Formula  Case  Functional  Remark  Thermochemical threshold energy at 0 K [eV]
the gas-phase dissociative ionization e⁻ + Nb(vinyl)F4 → NbF4 + C2H3⁺ + 2 e⁻  -  ωB97M-V//ωB97X-D3(BJ)  not checked against measurements  11.12
the gas-phase ion-pair formation e⁻ + CHCl2I → CHClI⁺ + Cl⁻ + e⁻  -  B2GP-PLYP-D3(BJ)//ωB97X-D3(BJ)  not checked against measurements  7.49
gas-phase dissociative ionization e⁻ + W(O)Me2 → W(O)Me + CH3⁺ + 2 e⁻  -  B2GP-PLYP-D3(BJ)//ωB97X-D3(BJ)  not checked against measurements; a ground state's spin is unsure  13.06
gas-phase dissociative ionization e⁻ + Ti(SiH3)(OMe)3 → Ti(OMe)3 + SiH3⁺ + 2 e⁻  -  r²SCAN-D4//ωB97X-D3(BJ)  not checked against measurements  10.44
gas-phase ion-pair formation e⁻ + SnH2Et → SnHEt⁺ + H⁻ + e⁻  -  ωB97M-V//ωB97X-D3(BJ)  not checked against measurements  9.11
gas-phase dissociative ionization e⁻ + Ta(NtBu)H → Ta(NtBu) + H⁺ + 2 e⁻  -  B2GP-PLYP-D3(BJ)//ωB97X-D3(BJ)  not checked against measurements; a ground state's spin is unsure; lacks the spin-orbit correction  16.16
the gas-phase dissociative ionization e⁻ + In(NHMe) → In⁺ + NHMe + 2 e⁻  -  PBE0-D3(BJ)//ωB97X-D3(BJ)  not checked against measurements  8.41
gas-phase ion-pair formation e⁻ + AlF3(py) → AlF2(py)⁺ + F⁻ + e⁻  py: pyridine  PBE0-D3(BJ)//ωB97X-D3(BJ)  not checked against measurements  9.31
gas-phase dissociative ionization e⁻ + AlH2(SiMe3) → AlH(SiMe3) + H⁺ + 2 e⁻  -  ωB97M-V//ωB97X-D3(BJ)  not checked against measurements  16.98
dissociative electron attachment to gas-phase YH2(OH) producing YH2⁻ and OH  -  r²SCAN-D4//ωB97X-D3(BJ)  not checked against measurements  4.58
gas-phase dissociative ionization e⁻ + BBr3(py) → BBr3⁺ + pyridine + 2 e⁻  py: pyridine  ωB97M-V//ωB97X-D3(BJ)  not checked against measurements  11.62
the gas-phase dissociative electron attachment e⁻ + SiClI → SiCl + I⁻  -  r²SCAN-D4//ωB97X-D3(BJ)  not checked against measurements  -0.04
gas-phase dissociative electron attachment e⁻ + CH2(SiMe3)2 → (CH3)3SiCH2Si(CH2)(CH3)2 + H⁻  parent molecule: bis(trimethylsilyl)methane  ωB97M-V//ωB97X-D3(BJ)  not checked against measurements  3.54
gas-phase dissociative ionization e⁻ + Ga(iPr)3 → Ga(iPr)2⁺ + iPr + 2 e⁻  -  r²SCAN-D4//ωB97X-D3(BJ)  not checked against measurements  8.17
gas-phase DI channel e⁻ + SnH2(NH2) → 2e⁻ + SnH(NH2)⁺ + H  -  r²SCAN-D4//ωB97X-D3(BJ)  not checked against measurements  9.99
gas-phase ion-pair formation e⁻ + In(CH2Ph)Cl2 → InCl2⁻ + CH2Ph⁺ + e⁻  -  ωB97M-V//ωB97X-D3(BJ)  not checked against measurements  6.03
gas-phase dissociative electron attachment e⁻ + GaMe → Ga + CH3⁻  -  PBE0-D3(BJ)//ωB97X-D3(BJ)  not checked against measurements  2.68
the gas-phase dissociative ionization e⁻ + SiMe3(dmp) → SiMe2(dmp) + CH3⁺ + 2 e⁻  dmp: 3-dimethylaminopropyl  r²SCAN-D4//ωB97X-D3(BJ)  not checked against measurements  13.72
gas-phase ion-pair formation e⁻ + nPrCOOH → CH3CH2CH2CO⁺ + OH⁻ + e⁻  parent molecule: butyric acid  CCSD(T)//ωB97X-D3(BJ)  not checked against measurements  9.48
gas-phase dissociative electron attachment e⁻ + Ga(MeCp)Me2 → GaMe2⁻ + MeCp  -  ωB97M-V//ωB97X-D3(BJ)  not checked against measurements  1.88
the gas-phase ion-pair formation e⁻ + HfPh(OMe)3 → Hf(OMe)3⁺ + Ph⁻ + e⁻  -  B2GP-PLYP-D3(BJ)//ωB97X-D3(BJ)  not checked against measurements  8.79
the gas-phase dissociative electron attachment e⁻ + YCl3(NCMe) → YCl2(NCMe)⁻ (rearranged) + Cl  NCMe: acetonitrile  r²SCAN-D4//ωB97X-D3(BJ)  not checked against measurements  1.87
gas-phase dissociative electron attachment e⁻ + MgCp(SMe) → Mg(SMe) + Cp⁻  -  B2GP-PLYP-D3(BJ)//ωB97X-D3(BJ)  not checked against measurements  1.73
gas-phase dissociative ionization e⁻ + SiPhF2 → SiF2 + Ph⁺ + 2 e⁻  -  r²SCAN-D4//ωB97X-D3(BJ)  not checked against measurements  10.56
Cl atom elimination from HfF2Cl2 upon gas-phase electron capture to leave the HfF2Cl⁻ anion  -  ωB97M-V//ωB97X-D3(BJ)  not checked against measurements  4.00
the gas-phase dissociative electron attachment e⁻ + LaOCl → LaCl + O⁻  -  ωB97M-V//ωB97X-D3(BJ)  not checked against measurements; a ground state's spin is unsure; spin-contaminated  6.14
gas-phase dissociative ionization e⁻ + GeMe2I2 → GeMe2I + I⁺ + 2 e⁻  -  PBE0-D3(BJ)//ωB97X-D3(BJ)  not checked against measurements  13.28
gas-phase dissociative ionization e⁻ + RhCp(PF3) → Rh(PF3)⁺ + Cp + 2 e⁻  -  PBE0-D3(BJ)//ωB97X-D3(BJ)  not checked against measurements; a ground state's spin is unsure  10.56
gas-phase dissociative electron attachment e⁻ + WMe4 → WMe3 + CH3⁻  -  r²SCAN-D4//ωB97X-D3(BJ)  not checked against measurements  3.01
dissociative electron ionisation of an isolated TaClBr3 molecule giving neutral TaClBr2, Br⁺ and 2 outgoing electrons  -  PBE0-D3(BJ)//ωB97X-D3(BJ)  not checked against measurements; a ground state's spin is unsure  15.58
the gas-phase dissociative ionization e⁻ + CdMe → Cd + CH3⁺ + 2 e⁻  -  CCSD(T)//ωB97X-D3(BJ)  not checked against measurements  10.16
gas-phase DI channel e⁻ + SnH2(OH)2 → 2e⁻ + SnH(OH)2⁺ + H  -  PBE0-D3(BJ)//ωB97X-D3(BJ)  not checked against measurements  10.61